Calculations on tetragonal Ru3 Ta2 in I4/mmm, no. 139 with PBEsol yield a formation enthalpy of -0.21 eV per atom.
Calculations on hexagonal Al2 Cu1 Pt1 in P-6m2, no. 187 with HSE06 yield a formation enthalpy of -0.53 eV per atom.
Calculations on monoclinic Se6 Sn1 W2 in C2/m, no. 12 with rVV10 yield a formation enthalpy of -0.32 eV per atom.
Calculations on Ga2NP in P3m1 with r2SCAN yield a formation enthalpy of -0.31 eV per atom.